DFT results

- HfZr2Ag [P4/mmm]: DFT-r2SCAN lattice constant a 3.191 Å, lattice constant c 8.389 Å, density 9.111 g/cm³, mean distance to the nearest neighbour 3.058 Å, mean distance from Ag to its 12 nearest neighbours 3.087 Å
- orthorhombic Pd2In(010) [Pnma], 10.4 Å film: r²SCAN+SOC work function 4.53 eV
- orthorhombic W3NbMo2Pt2 [I212121]: DFT-r2SCAN (remark: doubtful: it includes the strain energy of another functional's geometry) energy of mixing from W3Mo3Pt2 and W3Nb3Pt2 in the P-4m2 structure -0.648 meV/atom
- tetragonal BaCaLa [P4/nmm], Ca_La×, 24-atom cell, from the pure elements: AM05 (remark: doubtful: it includes the strain energy of another functional's geometry) formation energy 0.13 eV
- hexagonal Zr3Ta3NiGe2 [P-62m]: DFT-PBEsol density of states within about 0.4 eV of the Fermi level 0.619 states/eV per atom, energy of mixing from Zr6NiGe2 and Ta6NiGe2 in the P-62m structure 106.7 meV/atom
- tetragonal BiOBr [P4/nmm], sheet, 2 layers: HSE06+D3 cleavage energy 0.23 J/m²
- monoclinic Y6C3BrCl5 [Cm]: PET-MAD-S 1.6+D3(BJ) (machine-learned potential) formation energy -1.86 eV per atom
- monoclinic SnPtO4 [P2/m], substitutional vanadium impurity at the Sn site, 1 in 4: DFT-HSE06 (remark: doubtful: a hybrid seldom loses a moment, so this one has probably kept a false state from its start) calculated widest gap near the Fermi level 0.630 eV, calculated gap between filled and empty levels 0.000 eV, net spin moment of the cell 0.000 μB, largest spin moment on one atom 0.000 μB
- monoclinic SnGe2Si4C3 [Cm]: OFR2 (remark: doubtful: it includes the strain energy of another functional's geometry) formation energy 0.27 eV per atom
- tetragonal CaMgAgGaSe4 [I-4]: PET-OMat-S (machine-learned potential) bulk modulus 42 GPa
- rhombohedral LaYPS [R3m]: DFT-PBEsol density of states within about 0.4 eV of the Fermi level 0.321 states/eV per atom
- orthorhombic Sc3As2(010) [Pnma], 7.7 Å film: DFT (LDA) density of states within about 0.2 eV of the Fermi level 0.977 states/eV per atom
- Fe3Co4, (001) film, about 10 Å thick ({100} on the underlying cubic axes), with Mn for the outermost Co: DFT-HSE06 calculated band gap 0.00 eV
- orthorhombic BaSrCdAs2(010) [Cmc21], 8.7 Å film: PBEsol+D3(BJ) (remark: doubtful: it includes the strain energy of another functional's geometry) surface energy 0.95 J/m²
- SrIr2As2 [I4/mmm], Si substituting for As, 1 in 10: DFT-r2SCAN lattice constant a 4.060 Å, lattice constant c 12.16 Å, mean distance from the doped site to its 4 nearest neighbours 2.366 Å, change in volume per atom -0.601 %
- monoclinic RbHgF2Br(010) [P21/m], 7.3 Å film: r²SCAN+D3(BJ)-ATM electron affinity 3.45 eV